Lu2O2S (space group P-3m1), (0001) surface; r2SCAN; surface energy: 1.1 J/m²
H-phase AlTi2N, (10-11) surface; r2SCAN+rVV10; surface energy: 2.4 J/m²